Simulation summary

Ba2OBrI (space group C2/m), lattice fixed to that of Sr2OBrI
functional: r2SCAN+D4
computed bandgap energy: 3.27 eV

YIrAl2 (space group Cmcm)
functional: TM
electronic DOS in a window of about ±0.2 eV centered on the Fermi energy: 0.634 states/eV per atom